Mg2Y3Au3In (space group Amm2, #38) by TASK → DOS near E_F (about ±0.2 eV) 0.584 states/eV per atom
Hf5RuRh4 (110) surface (space group P4/mmm, #123), slab thickness = 9.3 Å by DFT-HSE06 → DOS near E_F (about ±0.2 eV) 0.363 states/eV per atom
ZrPd2Al5, (100)-oriented film, thickness ≈ 10 Å, indices referred to the ordered cell, Ga substituted for the outermost Al by DFT-HSE06 → DOS near E_F (about ±0.2 eV) 0.287 states/eV per atom
TiNb2Mo (110) surface (space group Fm-3m, #225), slab thickness = 9.1 Å by DFT (LDA) → DOS near E_F (about ±0.2 eV) 1.475 states/eV per atom
HfCoSi (space group I4/mmm, #139) by DFT-PBEsol → DOS near E_F (about ±0.2 eV) 0.626 states/eV per atom, modulus of rigidity (Hill average) 113.3 GPa, Young's modulus (Voigt–Reuss–Hill average) 282.6 GPa, elastic constant C11 293.1 GPa, elastic constant C12 142.2 GPa, elastic constant C13 111.8 GPa
Ru4FeIr4 (100) surface (space group I4/mmm, #139), slab thickness = 8.0 Å by r2SCAN+rVV10 → DOS near E_F (about ±0.2 eV) 1.090 states/eV per atom, near-E_F spin polarization -7.85 %, maximum local spin moment 3.200 μ_B
NiAl4 (110) surface (space group I4/mmm, #139), slab thickness = 5.9 Å by DFT-r2SCAN (remark: doubtful) → DOS near E_F (about ±0.2 eV) 0.453 states/eV per atom
Ti2InN (space group P63/mmc), (10-10) surface, 7.9 Å film by DFT-PBEsol → DOS near E_F (about ±0.2 eV) 0.948 states/eV per atom
Ti4WCo3 (space group P4/mmm, #123) by TASK → DOS near E_F (about ±0.2 eV) 0.835 states/eV per atom
La4Cu2O (100) surface (space group I4/mmm, #139), slab thickness = 12.3 Å by DFT-PBEsol → DOS near E_F (about ±0.2 eV) 1.041 states/eV per atom
SrNi2In2 (space group C2/m, #12) by DFT-HSE06 → DOS near E_F (about ±0.2 eV) 0.456 states/eV per atom
Ni4Cu4Zn (001) surface (space group I4/mmm, #139), slab thickness = 7.1 Å by DFT-HSE06 → DOS near E_F (about ±0.2 eV) 0.328 states/eV per atom
TiRhGe, (11-20)-oriented film, thickness ≈ 9 Å, indices referred to the ordered cell, Ir substituted for the outermost Rh by DFT-HSE06 → DOS near E_F (about ±0.2 eV) 0.541 states/eV per atom
Sc4CoCu3 (110) surface (space group P4/mmm, #123), slab thickness = 6.7 Å by HISS → DOS near E_F (about ±0.2 eV) 0.492 states/eV per atom, near-E_F spin polarization 10.42 %, maximum local spin moment 1.703 μ_B
Si2Te3 (space group P-31m), sheet, 3 layers by LDA (VWN) → DOS near E_F (about ±0.2 eV) 0.351 states/eV per atom
TiGe2 (11-20) surface (space group P6_222, #180), slab thickness = 10.6 Å by DFT-PBEsol → DOS near E_F (about ±0.2 eV) 0.658 states/eV per atom
Ir2Rh (space group I4/mmm), (100) surface, 5.4 Å film by DFT-r2SCAN → DOS near E_F (about ±0.2 eV) 1.766 states/eV per atom
Hf3Pd2NiGaAl2, (010)-oriented film, ~12 Å thick ({10-10} of the parent hexagonal lattice), outermost Pd replaced by Au by HSE12 → DOS near E_F (about ±0.2 eV) 0.354 states/eV per atom
Mo2C, (11-20)-oriented film, roughly 10 Å in thickness, outermost Mo sites occupied by Cr by DFT-HSE06 → DOS near E_F (about ±0.2 eV) 0.422 states/eV per atom, near-E_F spin polarization -1.67 %
Ti3GaC (100) surface (space group P4/mbm, #127), slab thickness = 8.7 Å by DFT-r2SCAN → DOS near E_F (about ±0.2 eV) 0.872 states/eV per atom
Hf2GaC (11-20) surface (space group R-3m, #166), slab thickness = 9.8 Å by DFT-HSE06 → DOS near E_F (about ±0.2 eV) 0.404 states/eV per atom
U3Si (101) surface (space group I4/mcm, #140), slab thickness = 4.8 Å by HSE03 → DOS near E_F (about ±0.2 eV) 1.372 states/eV per atom
TaTi2C3 (11-20) surface (space group P-3m1, #164), slab thickness = 9.2 Å by DFT-HSE06 → DOS near E_F (about ±0.2 eV) 0.249 states/eV per atom
MoCo3Ni4 (100) surface (space group I4/mmm, #139), slab thickness = 6.9 Å by DFT-PBEsol (remark: doubtful) → DOS near E_F (about ±0.2 eV) 1.273 states/eV per atom, near-E_F spin polarization -30.59 %, maximum local spin moment 1.881 μ_B